{"compound": "cubic Br8K6Sr", "space_group": "#225", "method": "r2SCAN+rVV10 shifted to the HSE06 gap", "n_∞": 1.61, "optical permittivity ε_opt": 2.58, "refractive index at a wavelength of 589 nm": 1.63, "V-number": 38, "direct absorption edge (α = 1 μm⁻¹) [eV]": 5.79, "computed absorption onset relative to the band gap [eV]": 0.01}
{"compound": "rhombohedral F4H7N", "space_group": "#161", "method": "r2SCAN+rVV10 shifted to the HSE06 gap", "n_∞": 1.35, "optical permittivity ε_opt": 1.81, "refractive index at a wavelength of 589 nm": 1.35, "birefringence Δn at long wavelengths": 0.039, "birefringence at 589 nm": 0.039, "V-number": 130}
{"compound": "monoclinic (NH4)3P3O6N3H3·H2O", "space_group": "#4", "method": "r2SCAN+rVV10 shifted to the HSE06 gap", "n_∞": 1.57, "optical permittivity ε_opt": 2.46, "refractive index at a wavelength of 589 nm": 1.58, "birefringence Δn at long wavelengths": 0.011, "birefringence at 589 nm": 0.011, "V-number": 74}
{"compound": "orthorhombic FLuSe", "space_group": "#62", "method": "r2SCAN shifted to the HSE06 gap", "n_∞": 2.21, "optical permittivity ε_opt": 4.87, "refractive index at a wavelength of 589 nm": 2.29, "birefringence Δn at long wavelengths": 0.202, "birefringence at 589 nm": 0.237, "V-number": 19}
{"compound": "triclinic C16H12Cl2O4", "space_group": "#2", "method": "r2SCAN+rVV10 shifted to the HSE06 gap", "n_∞": 1.77, "optical permittivity ε_opt": 3.12, "refractive index at a wavelength of 589 nm": 1.81, "birefringence Δn at long wavelengths": 0.228, "birefringence at 589 nm": 0.251, "V-number": 22}
{"compound": "PbU4O12", "space_group": "C2/m", "method": "r2SCAN+U shifted to the HSE06 gap", "n_∞": 2.12, "optical permittivity ε_opt": 4.49, "refractive index at a wavelength of 589 nm": 2.19, "birefringence Δn at long wavelengths": 0.027, "birefringence at 589 nm": 0.023, "V-number": 21}
{"compound": "monoclinic Br8PbTcTl2", "space_group": "#10", "method": "r2SCAN+rVV10 shifted to the HSE06 gap", "n_∞": 2.32, "optical permittivity ε_opt": 5.38, "refractive index at a wavelength of 589 nm": 2.87, "birefringence Δn at long wavelengths": 0.267, "birefringence at 589 nm": 0.639, "direct absorption edge (α = 1 μm⁻¹) [eV]": 1.85}
{"compound": "orthorhombic BiO3Rh", "space_group": "#63", "method": "r2SCAN shifted to the HSE06 gap", "n_∞": 2.90, "optical permittivity ε_opt": 8.40, "refractive index at a wavelength of 589 nm": 3.26, "birefringence Δn at long wavelengths": 0.198, "birefringence at 589 nm": 0.293, "direct absorption edge (α = 1 μm⁻¹) [eV]": 2.32}
{"compound": "rhombohedral Ba4SSe3", "space_group": "#166", "method": "r2SCAN+rVV10 shifted to the HSE06 gap", "n_∞": 2.17, "optical permittivity ε_opt": 4.69, "refractive index at a wavelength of 589 nm": 2.29, "birefringence Δn at long wavelengths": 0.001, "birefringence at 589 nm": 0.001, "V-number": 11}
{"compound": "monoclinic AlCaFO4Si", "space_group": "#15", "method": "r2SCAN shifted to the HSE06 gap", "n_∞": 1.64, "optical permittivity ε_opt": 2.69, "refractive index at a wavelength of 589 nm": 1.65, "birefringence Δn at long wavelengths": 0.027, "birefringence at 589 nm": 0.027, "V-number": 81}
{"compound": "orthorhombic P2S3 (diphosphorus trisulfide)", "space_group": "#31", "method": "r2SCAN+rVV10 shifted to the HSE06 gap", "n_∞": 2.39, "optical permittivity ε_opt": 5.71, "refractive index at a wavelength of 589 nm": 2.53, "birefringence Δn at long wavelengths": 0.339, "birefringence at 589 nm": 0.401, "V-number": 13}
{"compound": "monoclinic C18H24N6NiS4", "space_group": "#5", "method": "r2SCAN+rVV10 shifted to the HSE06 gap", "n_∞": 1.91, "optical permittivity ε_opt": 3.64, "refractive index at a wavelength of 589 nm": 2.01, "birefringence Δn at long wavelengths": 0.354, "birefringence at 589 nm": 0.469, "V-number": 9.8}
{"compound": "cubic Ba2InTaO6 (barium indium tantalate)", "space_group": "#225", "method": "r2SCAN shifted to the HSE06 gap", "n_∞": 2.02, "optical permittivity ε_opt": 4.08, "refractive index at a wavelength of 589 nm": 2.06, "V-number": 40, "direct absorption edge (α = 1 μm⁻¹) [eV]": 5.99, "computed absorption onset relative to the band gap [eV]": 0.08}
{"compound": "monoclinic Cs3Er2PrTe6", "space_group": "#12", "method": "r2SCAN+rVV10 shifted to the HSE06 gap", "n_∞": 2.47, "optical permittivity ε_opt": 6.11, "refractive index at a wavelength of 589 nm": 2.77, "birefringence Δn at long wavelengths": 0.118, "birefringence at 589 nm": 0.223, "direct absorption edge (α = 1 μm⁻¹) [eV]": 2.73}
{"compound": "NaLiCeS3", "space_group": "P21/m", "method": "r2SCAN shifted to the HSE06 gap", "n_∞": 2.43, "optical permittivity ε_opt": 5.89, "refractive index at a wavelength of 589 nm": 2.81, "birefringence Δn at long wavelengths": 0.220, "birefringence at 589 nm": 0.364, "direct absorption edge (α = 1 μm⁻¹) [eV]": 2.32}
{"compound": "triclinic C15H11NO2", "space_group": "#2", "method": "r2SCAN+rVV10 shifted to the HSE06 gap", "n_∞": 1.82, "optical permittivity ε_opt": 3.32, "refractive index at a wavelength of 589 nm": 1.88, "birefringence Δn at long wavelengths": 0.314, "birefringence at 589 nm": 0.354, "V-number": 19}
{"compound": "orthorhombic Cl5NaSn2", "space_group": "#58", "method": "r2SCAN+rVV10 shifted to the HSE06 gap", "n_∞": 2.05, "optical permittivity ε_opt": 4.20, "refractive index at a wavelength of 589 nm": 2.13, "birefringence Δn at long wavelengths": 0.083, "birefringence at 589 nm": 0.104, "V-number": 17}
{"compound": "orthorhombic AgPaTe3Tl", "space_group": "#63", "method": "r2SCAN+rVV10 shifted to the HSE06 gap", "n_∞": 2.90, "optical permittivity ε_opt": 8.43, "refractive index at a wavelength of 589 nm": 3.25, "birefringence Δn at long wavelengths": 0.129, "birefringence at 589 nm": 0.211, "direct absorption edge (α = 1 μm⁻¹) [eV]": 2.07}
{"compound": "orthorhombic CsI3O13V2", "space_group": "#46", "method": "r2SCAN shifted to the HSE06 gap", "n_∞": 2.17, "optical permittivity ε_opt": 4.69, "refractive index at a wavelength of 589 nm": 2.30, "birefringence Δn at long wavelengths": 0.289, "birefringence at 589 nm": 0.411, "direct absorption edge (α = 1 μm⁻¹) [eV]": 2.74}
{"compound": "orthorhombic As2HgSr2", "space_group": "#36", "method": "r2SCAN+rVV10 shifted to the HSE06 gap", "n_∞": 3.28, "optical permittivity ε_opt": 10.8, "refractive index at a wavelength of 589 nm": 3.70, "birefringence Δn at long wavelengths": 0.183, "birefringence at 589 nm": 0.275, "direct absorption edge (α = 1 μm⁻¹) [eV]": 0.91}
{"compound": "hexagonal BiCaF6K", "space_group": "#174", "method": "r2SCAN shifted to the HSE06 gap", "n_∞": 1.65, "optical permittivity ε_opt": 2.73, "refractive index at a wavelength of 589 nm": 1.67, "birefringence Δn at long wavelengths": 0.016, "birefringence at 589 nm": 0.017, "V-number": 52}
{"compound": "rhombohedral AsLiO4Zn", "space_group": "#146", "method": "r2SCAN shifted to the HSE06 gap", "n_∞": 1.67, "optical permittivity ε_opt": 2.79, "refractive index at a wavelength of 589 nm": 1.69, "birefringence Δn at long wavelengths": 0.016, "birefringence at 589 nm": 0.016, "V-number": 50}
{"compound": "orthorhombic GaO6Y3", "space_group": "#36", "method": "r2SCAN shifted to the HSE06 gap", "n_∞": 1.91, "optical permittivity ε_opt": 3.63, "refractive index at a wavelength of 589 nm": 1.93, "birefringence Δn at long wavelengths": 0.032, "birefringence at 589 nm": 0.034, "V-number": 46}
{"compound": "CuMn2(PO4)2", "space_group": "P-1", "method": "r2SCAN+U shifted to the HSE06 gap", "n_∞": 1.78, "optical permittivity ε_opt": 3.18, "refractive index at a wavelength of 589 nm": 1.86, "birefringence Δn at long wavelengths": 0.193, "birefringence at 589 nm": 0.293, "V-number": 7.9}
{"compound": "C10H16MnO9S", "space_group": "P21", "method": "r2SCAN+rVV10 shifted to the HSE06 gap", "n_∞": 1.68, "optical permittivity ε_opt": 2.81, "refractive index at a wavelength of 589 nm": 1.70, "birefringence Δn at long wavelengths": 0.143, "birefringence at 589 nm": 0.162, "V-number": 37}
{"compound": "orthorhombic F4MgNa2", "space_group": "#55", "method": "r2SCAN shifted to the HSE06 gap", "n_∞": 1.34, "optical permittivity ε_opt": 1.80, "refractive index at a wavelength of 589 nm": 1.35, "birefringence Δn at long wavelengths": 0.004, "birefringence at 589 nm": 0.005, "V-number": 120}
{"compound": "Ba2CaB2S6", "space_group": "C2/m", "method": "r2SCAN shifted to the HSE06 gap", "n_∞": 2.14, "optical permittivity ε_opt": 4.60, "refractive index at a wavelength of 589 nm": 2.23, "birefringence Δn at long wavelengths": 0.268, "birefringence at 589 nm": 0.320, "V-number": 18}
{"compound": "Cs2LiGaAs2", "space_group": "Ibam", "method": "r2SCAN+rVV10 shifted to the HSE06 gap", "n_∞": 2.69, "optical permittivity ε_opt": 7.26, "refractive index at a wavelength of 589 nm": 3.19, "birefringence Δn at long wavelengths": 0.213, "birefringence at 589 nm": 0.467, "direct absorption edge (α = 1 μm⁻¹) [eV]": 2.09}
{"compound": "cubic CaKNaSn", "space_group": "#216", "method": "r2SCAN shifted to the HSE06 gap", "n_∞": 3.40, "optical permittivity ε_opt": 11.5, "refractive index at a wavelength of 589 nm": 4.34, "direct absorption edge (α = 1 μm⁻¹) [eV]": 1.48, "computed absorption onset relative to the band gap [eV]": 0.38, "direct absorption edge (α = 10 μm⁻¹) [eV]": 1.57}
{"compound": "BiCuS3", "space_group": "Pnma", "method": "r2SCAN shifted to the HSE06 gap", "n_∞": 3.64, "optical permittivity ε_opt": 13.3, "refractive index at a wavelength of 589 nm": 3.40, "birefringence Δn at long wavelengths": 1.150, "birefringence at 589 nm": 0.629, "direct absorption edge (α = 1 μm⁻¹) [eV]": 1.13}
{"compound": "tetragonal CuOTl", "space_group": "#119", "method": "r2SCAN shifted to the HSE06 gap", "n_∞": 2.77, "optical permittivity ε_opt": 7.66, "refractive index at a wavelength of 589 nm": 3.40, "birefringence Δn at long wavelengths": 0.299, "birefringence at 589 nm": 0.683, "direct absorption edge (α = 1 μm⁻¹) [eV]": 1.84}
{"compound": "tetragonal CsF5PdRb2", "space_group": "#127", "method": "r2SCAN shifted to the HSE06 gap", "n_∞": 1.54, "optical permittivity ε_opt": 2.38, "refractive index at a wavelength of 589 nm": 1.55, "birefringence Δn at long wavelengths": 0.018, "birefringence at 589 nm": 0.020, "V-number": 61}